{"compound": "hafnon (hafnium silicate)", "system": "(La(Hf)–P(Si)) defect complex, charge -2, C1 symmetry", "method": "HSE06 at r2SCAN's lattice", "interatomic distance d_P–O from the defect P, averaged over 3 adjacent O atoms [Å]": 1.563}